DFT results

Crystal & System & Functional & Remark & Result \\
\hline
bare a-HfO$_{2}$ & C atom (in C2H5S; bonded to 2 H, C and S) of reacted EtSH (split into C2H5S (on Hf) and H (on O)), coverage 0.84 per nm² & r2SCAN ΔSCF on r2SCAN+rVV10 geometries & its lab check passed, but had no case like this; one small patch, and a learned potential made the glass; other products may be lower & binding energy E$_{b}$ of the carbon 1s level with respect to the vacuum level of the surface without adsorbates (calibrated to one measured line) 289.84 eV \\
0.25 ML O(hcp)/Ru(0001)-(2×2) & C atom (bonded to 3 H and C) of intact adsorbed Si(nPr)(OMe)3, coverage 0.57 per nm² & RPBE ΔSCF on r2SCAN+rVV10 geometries & its lab check passed, but had no case like this & C 1s core-level binding energy relative to E$_{F}$ (calibrated against one experimental peak) 284.60 eV \\
(110) surface of molybdenum with a 2×1 superstructure of oxygen in threefold hollows at half-monolayer coverage & C atom (in C3H7O; bonded to 3 H and C; one of 2 alike) of reacted Ti(OiPr)4 (split into C9H21O3Ti (on Mo and O) and C3H7O (on Mo)), coverage 0.55 per nm² & PBEsol ΔSCF on r2SCAN+rVV10 geometries & its lab check passed, but had no case like this; other products may be lower & C 1s core-level binding energy relative to E$_{F}$ (calibrated against one experimental peak) 284.73 eV \\
bare InAs(110) surface & C atom (in C3H9Si; bonded to 3 H and Si; one of 3 alike) of the adsorbed product of the step SiMe3(NMe2) → SiMe3* + NMe2*, coverage 0.64 per nm² & r2SCAN ΔSCF on r2SCAN+rVV10 geometries & its lab check passed, but had no case like this; the product may have lower forms & binding energy E$_{b}$ of the carbon 1s level with respect to the vacuum level of the surface without adsorbates (calibrated to one measured line) 288.79 eV \\
chlorinated rutile TiO2(110), with 2.6 terminal Cl and 2.6 bridging Cl per nm² & C atom (bonded to H and 2 O) of intact adsorbed HCOOH, coverage 0.87 per nm² & HSE06 ΔSCF on r2SCAN+rVV10 geometries & its lab check passed, but had no case like this; less sure, as electrons probably drifted into a level that the hole pulls down & binding energy E$_{b}$ of the carbon 1s level with respect to the vacuum level of the surface without adsorbates (calibrated to one measured line) 295.86 eV \\
bare GaAs(110) surface & C atom (bonded to 3 H and N; one of 6 alike) of intact adsorbed HfCp(NMe2)3, coverage 0.74 per nm² & PBEsol ΔSCF on r2SCAN+rVV10 geometries & its lab check passed, but had no case like this & binding energy E$_{b}$ of the carbon 1s level with respect to the vacuum level of the surface without adsorbates (calibrated to one measured line) 290.20 eV \\
pristine W(110) & C atom (bonded to O and Ru, and to 3 W of the surface) of intact adsorbed RuCpEt(CO)2, coverage 0.88 per nm² & RPBE ΔSCF on r2SCAN+rVV10 geometries & its lab check passed, but had no case like this & C 1s core-level binding energy relative to E$_{F}$ (calibrated against one experimental peak) 284.72 eV \\
bare bixbyite In2O3(111) & C atom (bonded to 3 H and N; one of 2 alike) of intact adsorbed SiMe3(NMe2), coverage 0.56 per nm² & r2SCAN ΔSCF on r2SCAN+rVV10 geometries & its lab check passed, but had no case like this & binding energy E$_{b}$ of the carbon 1s level with respect to the vacuum level of the surface without adsorbates (calibrated to one measured line) 291.44 eV \\
hydroxylated α-Al$_{2}$O$_{3}$(0001) surface with 5.1 terminal and 5.1 bridging OH groups per nm² & C atom (bonded to H, N and C; one of 2 alike) of intact adsorbed pyridine, coverage 0.73 per nm² & PBEsol ΔSCF on r2SCAN+rVV10 geometries & a bond of the surface opens & binding energy E$_{b}$ of the carbon 1s level with respect to the vacuum level of the surface without adsorbates (calibrated to one measured line) 292.02 eV \\
bare β-Ga2O3(010) & C atom (bonded to H and 2 C, and to Ga of the surface) of intact adsorbed acetylacetone (enol), coverage 0.73 per nm² & PBEsol ΔSCF on r2SCAN+rVV10 geometries & its lab check passed, but had no case like this; the surface is metastable, as it has a lower form; at best metastable, as a reacted form is lower; a bond of the surface opens & binding energy E$_{b}$ of the carbon 1s level with respect to the vacuum level of the surface without adsorbates (calibrated to one measured line) 290.10 eV \\
α-cristobalite SiO$_{2}$(101) slab with single (Q3) silanols at a coverage of 4.9 nm⁻² & C atom (in C8H23N4Ta; bonded to 3 H and N; one of 7 alike) of the adsorbed product of the step O-Ta(NMe2)4* + H → O-Ta(NMe2)3(NMeCH2)* + H2 (earlier: Ta(NMe2)5 binds at O-H and loses NMe2 as HNMe2), coverage 0.61 per nm² & PBEsol ΔSCF on r2SCAN+rVV10 geometries & its lab check passed, but had no case like this; the product may have lower forms & binding energy E$_{b}$ of the carbon 1s level with respect to the vacuum level of the surface without adsorbates (calibrated to one measured line) 290.91 eV \\
bare RuAl(110) surface & C atom (bonded to 3 C and Ru; C-C 1.43 to 1.52 Å, C-Ru 2.23 Å) of intact adsorbed (2,4-dimethylpentadienyl)(ethylcyclopentadienyl)ruthenium, coverage 1.00 per nm² & PBEsol ΔSCF on r2SCAN+rVV10 geometries & its lab check passed, but had no case like this; partly dissociated, with a bond stretched by over 18% & C 1s core-level binding energy relative to E$_{F}$ (calibrated against one experimental peak) 284.46 eV \\
pristine Rh(111) & C atom (bonded to 3 H and C) of intact adsorbed Pt(MeCp)Me3, coverage 1.01 per nm² & r2SCAN ΔSCF on r2SCAN+rVV10 geometries & its lab check passed, but had no case like this; partly dissociated, with a bond stretched by over 18% & C 1s core-level binding energy relative to E$_{F}$ (calibrated against one experimental peak) 284.02 eV \\
OH-terminated m-ZrO$_{2}$($\bar{1}$11) (4.5 bridging OH nm⁻²) & C atom (bonded to H, N and C) of intact adsorbed pyrrole, coverage 0.75 per nm² & PBEsol ΔSCF on r2SCAN+rVV10 geometries & its lab check passed, but had no case like this & binding energy E$_{b}$ of the carbon 1s level with respect to the vacuum level of the surface without adsorbates (calibrated to one measured line) 290.02 eV \\
Si0.5Ge0.5(100), with OH on each dimer's Si and H on its Ge, on alternate sides of the row & C atom (in C4F6; bonded to 2 C and F) of reacted hexafluorobutadiene (inserted into a surface Ge-Si bond), coverage 0.82 per nm² & r2SCAN ΔSCF on r2SCAN+rVV10 geometries & its lab check passed, but had no case like this; one random arrangement of the alloy; other products may be lower; less sure, as electrons probably drifted into a level that the hole pulls down & binding energy E$_{b}$ of the carbon 1s level with respect to the vacuum level of the surface without adsorbates (calibrated to one measured line) 292.09 eV \\
NH$_{2}$/NH-terminated β-Si$_{3}$N$_{4}$(0001) with 6.0 NH$_{2}$ nm⁻² and 6.0 NH nm⁻² & C atom (in a molecule with no bond to the surface; bonded to 3 H and N; one of 6 alike) of intact adsorbed ZrCp(NMe2)3, coverage 0.67 per nm² & r2SCAN ΔSCF on r2SCAN+rVV10 geometries & its lab check passed, but had no case like this & binding energy E$_{b}$ of the carbon 1s level with respect to the vacuum level of the surface without adsorbates (calibrated to one measured line) 289.80 eV \\
bare AlN(10-10) & C atom (in C2H6N; bonded to 2 H and N, and to N of the surface) of reacted Sn(NMe2)4 (split into C4H12N2Sn (on Al and N), C2H6N (on Al and N) and C2H6N (on Al)), coverage 0.59 per nm² & HSE06 ΔSCF on r2SCAN+rVV10 geometries & its lab check passed, but had no case like this; other products may be lower & binding energy E$_{b}$ of the carbon 1s level with respect to the vacuum level of the surface without adsorbates (calibrated to one measured line) 291.76 eV \\
bare cubic TaN(100), distorted & C atom (bonded to 3 H and Al, and to Ta of the surface) of intact adsorbed AlMe2(OiPr), coverage 0.65 per nm² & r2SCAN ΔSCF on r2SCAN+rVV10 geometries & its lab check passed, but had no case like this; the thin slab distorts; the surface is metastable, as it has a lower form; the slab is probably too thin, so it may be 0.4 eV off & C 1s core-level binding energy relative to E$_{F}$ (calibrated against one experimental peak) 284.66 eV \\
Ge(100)-p(2×2) (clean, buckled dimers) & C atom (bonded to 3 H and S) of intact adsorbed MeSH, coverage 0.78 per nm² & r2SCAN ΔSCF on r2SCAN+rVV10 geometries & its lab check passed, but had no case like this; less sure, as electrons probably drifted into a level that the hole pulls down & binding energy E$_{b}$ of the carbon 1s level with respect to the vacuum level of the surface without adsorbates (calibrated to one measured line) 290.53 eV \\
bare GaN(10$\bar{1}$0) surface & C atom (bonded to 2 F and C, and to N of the surface; one of 2 alike) of intact adsorbed hexafluorobutadiene, coverage 1.01 per nm² & r2SCAN ΔSCF on r2SCAN+rVV10 geometries & its lab check passed, but had no case like this & binding energy E$_{b}$ of the carbon 1s level with respect to the vacuum level of the surface without adsorbates (calibrated to one measured line) 294.49 eV \\
amorphous Ta$_{2}$O$_{5}$ with 4.7 OH groups/nm² & C atom (in C4H10AlO; bonded to H, O and 2 C) of the adsorbed product of the step O-H* + AlMe2(OiPr) → O-AlMe(OiPr)* + CH4, coverage 0.79 per nm² & HSE06 ΔSCF on r2SCAN+rVV10 geometries & its lab check passed, but had no case like this; one small patch, and a learned potential made the glass; the surface is metastable, as it has a lower form; the product may have lower forms & binding energy E$_{b}$ of the carbon 1s level with respect to the vacuum level of the surface without adsorbates (calibrated to one measured line) 290.86 eV \\
bare diamond(100), with symmetric dimers (2×1) & surface C atom (bonded to 3 C, and to C of the adsorbate; 0.1 Å above the adsorbate-free surface's top heavy atom; one of 3 alike) beside intact adsorbed acetylacetone (enol), coverage 0.99 per nm² & PBEsol ΔSCF on r2SCAN+rVV10 geometries & at best metastable, as a reacted form is lower & binding energy E$_{b}$ of the carbon 1s level with respect to the vacuum level of the surface without adsorbates (calibrated to one measured line) 290.54 eV; C 1s binding energy shift relative to the substrate peak -0.52 eV \\
wurtzite ZnO(10$\bar{1}$0) bearing 11.9 F per nm² after fluorination & C atom (bonded to H and 2 C) of intact adsorbed acetylacetone (enol), coverage 0.75 per nm² & r2SCAN ΔSCF on r2SCAN+rVV10 geometries & its lab check passed, but had no case like this; the surface is metastable, as it has a lower form; at best metastable, as a reacted form is lower; a bond of the surface opens & binding energy E$_{b}$ of the carbon 1s level with respect to the vacuum level of the surface without adsorbates (calibrated to one measured line) 291.23 eV \\
bare Co(0001) & C atom (bonded to H and 2 C; one of 2 alike) of intact adsorbed CoCp2, coverage 1.19 per nm² & PBEsol ΔSCF on r2SCAN+rVV10 geometries & its lab check passed, but had no case like this; partly dissociated, with a bond stretched by over 18%; at best metastable, as a reacted form is lower & C 1s core-level binding energy relative to E$_{F}$ (calibrated against one experimental peak) 284.09 eV \\